Calculated properties

r2SCAN meta-GGA run on WB2 (space group R-3m) finished: density = 12.46 g/cm³, cohesive energy = 7.12 eV/atom, states at Fermi level = 0.30 per eV per atom; vs expt.: WB2 (hexagonal): density = 12.75 g/cm³
r2SCAN meta-GGA run on monoclinic Mg3Ti4N7 (space group C2/m) finished: density = 4.45 g/cm³, energy above competing phases = -2 meV/atom, cohesive energy = 5.72 eV/atom, states at Fermi level = 0.16 per eV per atom
r2SCAN meta-GGA run on cubic Mg3Rh4Al (space group Im-3m) finished: density = 7.46 g/cm³, energy above competing phases = 6 meV/atom, cohesive energy = 4.49 eV/atom, states at Fermi level = 0.37 per eV per atom
r2SCAN+rVV10 run on orthorhombic AgNbO3 (space group Pbcm) finished: density = 6.83 g/cm³, energy above competing phases = -7 meV/atom, cohesive energy = 5.82 eV/atom; vs expt.: AgNbO3 (perovskite type): density = 6.782 g/cm³ (X-ray cell volume)
r2SCAN+U run on orthorhombic TlMnAlO5 (space group Pbam) finished: density = 7.17 g/cm³, energy above competing phases = 31 meV/atom
r2SCAN meta-GGA run on rhombohedral In2Pb2Bi2Te (space group R-3m) finished: density = 8.56 g/cm³, energy above competing phases = 102 meV/atom, states at Fermi level = 0.50 per eV per atom
DFT (PBEsol) run on orthorhombic TiNbS2 (space group Imm2) finished: density = 5.76 g/cm³, energy above competing phases = -3 meV/atom, states at Fermi level = 0.51 per eV per atom
r2SCAN+rVV10 run on YMg3Pd4GeSb3 (space group P-43m) finished: density = 6.81 g/cm³, energy above competing phases = 68 meV/atom, cohesive energy = 4.03 eV/atom, states at Fermi level = 0.40 per eV per atom
r2SCAN+rVV10 run on CClF3 (space group R3m) finished: density = 2.20 g/cm³, energy above competing phases = 24 meV/atom, cohesive energy = 3.92 eV/atom
r2SCAN+rVV10 run on orthorhombic CsRbCdSnTe4 (space group I222) finished: density = 5.32 g/cm³, energy above competing phases = 4 meV/atom, cohesive energy = 2.86 eV/atom
r2SCAN meta-GGA run on Fe2CoRh (space group Fm-3m) finished: density = 9.08 g/cm³, energy above competing phases = 33 meV/atom, cohesive energy = 5.06 eV/atom, states at Fermi level = 0.62 per eV per atom
r2SCAN meta-GGA run on rhombohedral Mg2Cu2Be15 (space group R-3m) finished: density = 2.81 g/cm³, energy above competing phases = 63 meV/atom, cohesive energy = 3.58 eV/atom, states at Fermi level = 0.29 per eV per atom
r2SCAN+rVV10 run on orthorhombic Cs2NaInSb2 (space group Ibam) finished: density = 4.64 g/cm³, energy above competing phases = -74 meV/atom, cohesive energy = 2.47 eV/atom
r2SCAN meta-GGA run on tetragonal RbBa2HfO4F (space group I4/mcm) finished: density = 6.02 g/cm³, energy above competing phases = 138 meV/atom, cohesive energy = 5.77 eV/atom
r2SCAN+rVV10 run on monoclinic Mo2SiTeSe5 (space group P2) finished: density = 5.08 g/cm³, energy above competing phases = 43 meV/atom, cohesive energy = 4.21 eV/atom
r2SCAN+rVV10 run on orthorhombic CuCdMnPtO6 (space group Pmma) finished: density = 8.09 g/cm³, energy above competing phases = 18 meV/atom, cohesive energy = 4.49 eV/atom
optB86b-vdW run on trigonal GeSe2 (space group P-3m1) finished: density = 5.56 g/cm³, energy above competing phases = 79 meV/atom, states at Fermi level = 0.33 per eV per atom; vs expt.: GeSe2 (amorphous): density = 4.16 g/cm³ (293 K)
r2SCAN meta-GGA run on tetragonal ErRu2Si2 (space group I4/mmm) finished: density = 8.68 g/cm³, energy above competing phases = -158 meV/atom, states at Fermi level = 0.42 per eV per atom
rev-vdW-DF2 run on CaYC (space group R3m) finished: density = 3.18 g/cm³, energy above competing phases = 155 meV/atom, states at Fermi level = 0.53 per eV per atom
r2SCAN+U run on NiV2O6 (space group P21/c) finished: density = 4.65 g/cm³, energy above competing phases = 29 meV/atom
r2SCAN meta-GGA run on cubic NbOsSn (space group F-43m) finished: density = 11.07 g/cm³, energy above competing phases = 73 meV/atom, cohesive energy = 6.03 eV/atom, states at Fermi level = 1.20 per eV per atom
r2SCAN+U run on triclinic LaTi(BO3)2 (space group P-1) finished: density = 4.39 g/cm³, energy above competing phases = 16 meV/atom
r2SCAN meta-GGA run on hexagonal W5IrC4 (space group P-6m2) finished: density = 16.94 g/cm³, energy above competing phases = 29 meV/atom, cohesive energy = 7.91 eV/atom, states at Fermi level = 0.19 per eV per atom
r2SCAN meta-GGA run on monoclinic Ho6ReO12 (space group P21/c) finished: density = 8.96 g/cm³, energy above competing phases = 32 meV/atom